Calculations on Mg2Nb2Zr (I4/mmm) with GGA-PBEsol yield a computed band gap of 0.00 eV.